Within CCSD(T)//ωB97X-D3(BJ), the gas-phase dissociation PMe2(OSiMe3) → PMe(OSiMe3) + CH3 (remark: not checked against measurements) is found to have a bond dissociation energy at 0 K of 3.07 eV.
Within r2SCAN-D4//ωB97X-D3(BJ), the gas-phase protolysis Ti(N(CH3)2)3Cp + N2H4 → Ti(N(CH3)2)2(NH2NH)Cp + HN(CH3)2 (remark: the same calculation in ωB97M-V missed its lab check on transition metals' reaction enthalpies) is found to have a reaction enthalpy at 298 K of -11.9 kJ/mol.
gaseous Co(CO)2(NO)(NH3) (name: amminedicarbonyl(nitrosyl)cobalt) was studied in CCSD(T)//ωB97X-D3(BJ) (remark: not checked against measurements), where its vertical ionization energy equals 7.36 eV, its adiabatic ionization energy equals 7.05 eV, its adiabatic electron affinity (the anion is in loosely held pieces) equals 0.92 eV and its anion vertical detachment energy (the anion is in loosely held pieces) equals 2.53 eV.
Within PBE0-D3(BJ)/SMD//B3LYP-D4, H3PO4 etching of the B–N bond of B(NH2)2–NHB(NH2)2 in water, a cluster representation of boron nitride (3 added explicit waters, c(etchant) = 1 mol/L, along the associative path) (remark: this method missed its lab check) is found to have a Gibbs energy of the third intermediate relative to the separated reactants (adduct, 25 °C) of -42.5 kJ/mol, a Gibbs energy of the fourth transition state relative to the separated reactants (B-N breaks, 25 °C) of -9.4 kJ/mol and a Gibbs energy of the product complex relative to the separated reactants (25 °C) of -105.1 kJ/mol.
Within HSE06 on r2SCAN+rVV10 geometries, 2H-MoSe2 (P63/mmc) containing 2.0×10²¹ cm⁻³ substitutional Sb_Se defects (6.25% of Se sites) (layered bulk crystal, periodic neutral dopants, pristine r2SCAN+rVV10 cell, no SOC) (remark: not checked against measurements) is found to have an energy of the conduction valley at 0.25 of the way from K to H relative to the band edge (undoped host) of 0.171 eV, a change on doping in the energy of the conduction valley at 0.25 of the way from K to H relative to the band edge of 0.087 eV and a depth of the valence valley at K below the valence band edge (undoped host) of 0.274 eV.
B_Be in alpha-beryllium monoxide (total magnetic moment 0 μB for q = -3 and 1 μB for q = -4, metastable configuration at q = -3) was studied in DD-r2SCAN (remark: the same atoms are lower as another defect; an unsure charge correction; such values missed their lab check), where its relaxation energy (charge -3, from the geometry of charge -4) equals 1.69 eV, its Huang Rhys factor (charge -3, from the geometry of charge -4) equals 23, its effective phonon energy (charge -3, along the -3/-4 configuration coordinate) equals 66 meV, its relaxation energy (charge -4, from the geometry of charge -3) equals 1.96 eV, its Huang Rhys factor (charge -4, from the geometry of charge -3) equals 26 and its effective phonon energy (charge -4, along the -3/-4 configuration coordinate) equals 69 meV.
Within r2SCAN meta-GGA, an O atom (bonded to 2 In and 1 Ga; 3.10 Å from the defect) at an O vacancy (charge +2; the missing O was bonded to 1 In, 1 Ga and 1 Zn; nearest metals In at 2.3 Å, Zn at 2.7 Å, Zn at 2.7 Å, Ga at 3.2 Å and Ga at 3.4 Å) in non-crystalline In–Ga–Zn oxide with [In]:[Ga]:[Zn] = 4:2:3 (remark: such values missed their lab check; a learned potential made the glass; includes a lasting rearrangement of the glass) is found to have a quadrupole coupling C_Q of ¹⁷O of 4.97 MHz and a field-gradient asymmetry η of 0.85.
Oxygen interstitial at an a-type edge dislocation threading along [0001] in hexagonal carborundum (SiC) in P6_3mc, #186 (polytype 4H, 1/3⟨11-20⟩(1-100) slip system, ξ = [0001], minimum-energy core among those found, linear defect density of 1 per 10.1 Å) was studied in dielectric-dependent r2SCAN hybrid on r2SCAN geometries (remark: the same calculation in r2SCAN missed its lab check in Si; the clean core has a lower form, which was corrected for; may not be converged with the cell's size; a better reconstructed core would probably bind less), where its binding energy to the dislocation (positive if they attract, Fermi level at mid-gap, charge +1 at the core and 0 in the bulk) equals 6.75 eV.
an unsupported (100)-oriented slab of 6 cation layers from the P42/mnm body-centred tetragonal polymorph of ZnO (hkl for a 5.5 × 5.5 × 3.3 Å cell, 2×1 in-plane cell, +2 HF per face per 36 Å²) was studied in r2SCAN+rVV10 (remark: not checked against measurements), where its effective coordination number in cation layer 1 (counted from the surface, mean of both faces) equals 3.9, its effective coordination number in cation layer 2 (counted from the surface, mean of both faces) equals 4.0 and its effective coordination number in cation layer 3 (counted from the surface, mean of both faces) equals 4.0.
Within HSE06 hybrid DFT, Si_Al-N_O in α-aluminum(III) oxide (lowest-energy configuration for each charge state) (remark: not checked against measurements) is found to have a change in formation energy at a hydrostatic volume change of -1.5% (charge -2, Fermi level at the valence band top) of 296 meV, a change in formation energy at a hydrostatic volume change of +1.5% (charge -2, Fermi level at the valence band top) of -298 meV, a change in formation energy at -2% biaxial strain in the (001) plane (charge -2, Fermi level at the valence band top) of 582 meV, a change in formation energy at +2% biaxial strain in the (001) plane (charge -2, Fermi level at the valence band top) of -1057 meV, a change in formation energy at -1% strain under uniaxial stress along [100] in the most favourable orientation (charge -2, Fermi level at the valence band top) of 88 meV and a change in formation energy at +1% strain under uniaxial stress along [100] in the most favourable orientation (charge -2, Fermi level at the valence band top) of -194 meV.
a near-interface V_As plus N for Al2O3 on As-terminated GaAs(001) (at a depth of 0.7 Å in GaAs, measured from interface 1 between its upper As-terminated (001) face and Al2O3) was studied in TASK (remark: one site in one model; shallow levels aren't counted), where its stable charge across the gap of GaAs equals 0.00 e.
Within vdW-DF2, MgCp2 adsorbed on W(110), with half a layer of O in threefold hollows (2×1) (adsorbed as the whole molecule, 0.88 per square nanometre) (remark: partly dissociated, with a bond stretched by over 18%) is found to have a shortest bond from adsorbate Mg to surface O of 2.13 Å.
Al/Ru-terminated RuAl(110) with adsorbed N(CH3)3 was studied in detailed balance with unit sticking on optB88-vdW//rev-vdW-DF2 (remark: the same calculation in rev-vdW-DF2 missed its lab check on binding energies), where its log10 of the desorption rate constant in s⁻¹ (200 °C) equals 5.5, its log10 of the desorption rate constant in s⁻¹ (300 °C) equals 7.4 and its log10 of the desorption rate constant in s⁻¹ (400 °C) equals 8.7.
Within r2SCAN meta-GGA, an O atom (bonded to 1 In, 1 Ga and 1 Zn; 3.20 Å from the defect) at interstitial H (charge +1; as a hydroxyl; nearest metals Ga at 2.5 Å, Zn at 2.6 Å, In at 3.0 Å, Zn at 3.0 Å and Zn at 3.1 Å) in amorphous In-Ga-Zn oxide (In:Ga:Zn = 1:3:6) (remark: not checked against measurements; a learned potential made the glass; without the cell's charged background, about 0.2 eV higher per unit of positive charge; with the core hole its sign may differ) is found to have an initial-state O 1s binding-energy shift (relative to its element's mean in the defect-free film) of 0.04 eV and an initial-state O 1s binding-energy shift (relative to the same atom without the defect) of 0.13 eV.
Mn_Ge in tetragonal germanium(IV) oxide (charge 0, spin 3/2, about D2h symmetry, nucleus: Ge with 6 O at 1.87 to 1.91 Å, 3.43 Å from the atom with the most spin, mean of 4 alike) was studied in HSE06 hybrid DFT (remark: the isotropic part lacks core polarization), where its isotropic ⁷³Ge hyperfine coupling a equals -0.90 MHz and its axial ⁷³Ge hyperfine coupling b (A∥ = a + 2b) equals -0.09 MHz.
The reaction O-H* + SiH2(NHtBu)2 → O-SiH2(NHtBu)* + tBuNH2 (first ligand exchange) on hydroxylated monoclinic HfO2(-111) surface bearing 2.3 terminal OH and 2.3 bridging OH per nm² (1.31 nm² supercell) was studied in r2SCAN+rVV10 (remark: this method missed its lab check on barriers; a more strongly bound state lies off this path; the gas binds more strongly elsewhere, from where a barrier would be higher; the path ends above the lowest product, and the step's own rise may be far lower; the saddle may be that of another motion), where its overall barrier (largest rise from any state to a later one, desorption included) equals 0.92 eV.
Within HSE06 on r2SCAN+rVV10 geometries, beryllium-doped Hf0.5Zr0.5O2 in the polar Pca2_1 phase, Be on 3.12% of cation sites with compensating V_O on 1.56% of O sites (lattice-matched to the polar phase's (001) plane under +2% biaxial strain, own minimum-energy orientation, cation disorder from a single Zr16Hf15BeO63 SQS) (remark: not checked against measurements) is found to have a theoretical band gap (counting any defect levels) of 5.45 eV.
Within PBEsol on rescaled r2SCAN geometries, mode I cleavage on (101) in tetragonal titanium(IV) oxide (TiO2) in P4_2/mnm, #136 (rutile-type structure, cut between atomic planes 0.97 Å apart, with O outermost on both sides, reconstructed in a cell of 5.46 × 9.19 Å) (remark: not checked against measurements; may depend on the slab's thickness) is found to have a relaxed work of separation (both faces together, for the lowest structure found in r2SCAN) of 1.319 J/m².
Within HSE06 hybrid DFT, O interstitial near the interface of SiO2 and Si0.5Ge0.5(001) strained to Si (2.4 Å deep in the amorphous SiO2 measured from interface #1, number of Si bonds 2 for charge 0 e and 2 for charge -2 e) (remark: one site in one model; includes a wider rearrangement of the stack; the defect moves or rebonds away from this site; not converged with the cell's size; its depth differs with its charge; this method missed its lab check) is found to have an effective correlation energy U (charge -1) of -1.28 eV.
the first transition state in the aqueous cleavage of the In-N bond of InF2(H2O)-NHIn(OH)2(H2O) (a cluster model of InN) by H3PO4 (3 further explicit waters, etchant at 1 mol/L, a path on which the metal first binds the new group; at this point: In-O forms) was studied in B3LYP-D4/C-PCM, where its In-N distance (bond to the leaving group) equals 2.152 Å, its magnitude of the imaginary frequency equals 77 cm-1, its In-O distance (forming bond) equals 2.910 Å and its angle between the forming bond and the bond to the leaving group equals 80 degrees.
An ordered monolayer of the amine C18H39N (R-NH2 → RNH2*, R = octadecyl) on Ni(111) (clean surface) (3.85 molecules/nm², 1 per cell) was studied in BEEF-vdW on rev-vdW-DF2 geometries (remark: not checked against measurements), where its reaction energy per molecule (from the uncoated surface and the gas, negative if favourable) equals -1.59 eV and its work function of the uncoated surface equals 5.28 eV.
Within harmonic transition-state theory on r2SCAN+rVV10//rev-vdW-DF2, the reaction Ir(Me-amd)(CO)2* → Ir(CO)2* + Me-amd* on Ir(111) precovered with 11.2 Al per nm² (1.61 nm² cell, Me-amd: N,N'-dimethylacetamidinate) (remark: the same calculation in rev-vdW-DF2 missed its lab check on clean surfaces' barriers; the surface itself rearranges; the search may have missed a lower arrangement of the layer; may be too fast, as any rise to the separated fragments isn't counted) is found to have a log10 of the reaction probability per collision from the gas (300 °C) of 0.0.
Within a mean-field microkinetic model on rev-vdW-DF2 (worse than guessing on published processes), thermal ALD growth of NiSi on Ni,Si-terminated NiSi (010) (b < a < c) with Ni(CH2CHCH2)2 as the first reactant and SiH3Cl as the second (doses: 10 Pa for 2 s then 100 Pa for 10 s, with 5 s purges) (remark: this model missed its lab check; growth from the precursor alone may be false; the precursor already loosens a ligand as it lands; the model has no sink for the precursor's carbon, so any that stays limits growth; some by-products' volatility is assumed; saturation is unsure, as dense layers rebuild the surface; by-products leave only because the model's crowding weakens their binding; self-limited growth, off the film's composition, with solid SiC favoured; not yet steady) is found to have a net Ni growth per cycle (100 °C) of 1.4 atoms/nm² and a net Si growth per cycle (100 °C) of 2.7 atoms/nm².
Within r2SCAN molecular dynamics, one impact of a neutral 5 eV Cl atom on unterminated amorphous InGaZnO4 (θi = 0°, aimed at a spot 0.1 Å from the highest-lying In atom, trajectory line 1.69 Å from O lying at the top and 0.10 Å from In lying 1.2 Å below the top, T = 0 K, depth counted down from the host's highest atom, negative above it) (remark: one trajectory, not a mean; a learned potential made the glass) is found to have a gain in potential energy (at 1.3 fs) of -0.17 eV, a gain in potential energy (at 13.1 fs) of -0.38 eV, a gain in potential energy (at 24.6 fs) of -0.59 eV, a gain in potential energy (at 36.4 fs) of 0.37 eV, a gain in potential energy (at 47.5 fs) of 3.34 eV and a gain in potential energy (at 64.3 fs) of 0.74 eV.
Within binary-encounter-Bethe (BEB) theory on Hartree-Fock orbitals with an ωB97M-V threshold, gaseous NF (name: nitrogen monofluoride) (remark: this method missed its lab check) is found to have a peak total electron-impact ionization cross section of 2.59 Å².
Within harmonic transition-state theory on r2SCAN+rVV10//rev-vdW-DF2, the reaction Co(CH3C(O)CC(CH3)O)* → Co* + CH3C(O)CC(CH3)O* on Co/Si-terminated CoSi2(110) (remark: the same calculation in rev-vdW-DF2 missed its lab check on barriers; the surface itself rearranges; the barrier may be too low, as DFT didn't follow the whole path) is found to have a log10 of the backward rate constant in s⁻¹ (300 °C, per site at unit coverages) of 5.4.
the reaction of adsorbed MoO2Br2 with adsorbed Al to give adsorbed MoO2Br and adsorbed AlBr on Mo(321) pre-covered with 5.4 Al atoms per nm² (surface cell area 1.11 nm²) was studied in harmonic transition-state theory on rev-vdW-DF2 (remark: this method missed its lab check on clean surfaces' barriers; it may split as it lands; may be too fast, as any rise to the separated fragments isn't counted), where its log10 of the forward rate constant in s⁻¹ (200 °C, per site at unit coverages) equals 9.3, its log10 of the forward rate constant in s⁻¹ (300 °C, per site at unit coverages) equals 9.9 and its log10 of the forward rate constant in s⁻¹ (400 °C, per site at unit coverages) equals 10.3.
Be-Sn co-doped wurtzite AlN with 12.5% Be and 12.5% Sn on the cation sites (zero stress, one Al36Be6Sn6N48 SQS supercell, coherent switching path through the planar layered-hexagonal structure) was studied in r2SCAN+rVV10, where its mean travel of the anions relative to the cations equals 1.187 Å and its effective charge of an anion over its travel equals -2.97 e.
The recoil ejection of TiO from the surface of bare TiN(100) modified by O replacing N (8.4 per square nanometre) (collective outward-normal kick to TiO including bridging ligands, 2 Ti-N, 2 Ti-O and 4 O-Ti surface bonds, Ti 0.36 Å below the highest atom, 0.71 nm² cell, 0 K) was studied in RPBE on r2SCAN geometries (remark: not checked against measurements), where its frozen-atom removal energy (to take neutral TiO far away with every atom frozen) equals 9.19 eV.
a near-interface V_Ga at the Al2O3/In0.5Ga0.5As(001) interface, As-terminated (5.4 Å into the In0.5Ga0.5As from interface 2, the lower As-terminated (001) face of In0.5Ga0.5As against Al2O3, at a site bonded to 4 As, Fermi level at the VBM of In0.5Ga0.5As, against α-Ga) was studied in HISS (remark: one site in one model; the defect moves or rebonds away from this site; includes a wider rearrangement of the stack; a hybrid's energy for a metal is a doubtful reference; not checked against measurements), where its formation energy (charge 0) equals 3.41 eV and its formation energy (charge -1) equals 3.77 eV.
Within r2SCAN + Landauer transport, the N-terminated rock-salt TaN(111) / C11b MoSi2(110) junction (bottom layer named first, 7:3 surface-cell coincidence, residual strain ≤ 2.6%, close-packed rows at 19° to those of the preceding crystal) (remark: this method missed its lab check on sharp joins of pure metals; an idealized interface; a layer is distorted or partly rebuilt; sensitive to the cell, as the crystal has few channels) is found to have a specific resistance of 26.5 fΩ m².
interstitial In near the interface of amorphous HfO2 on amorphous In3GaZn2O8 (1.0 Å into the amorphous HfO2 from interface 1, bonded to 4 O at charge +3, bonded to 1 In + 3 O at charge +1) was studied in HSE06 hybrid DFT (remark: one site in one model; this method missed its lab check), where its isotropic In-115 hyperfine coupling of the atom with the most spin (charge state +2) equals 4915.1 MHz.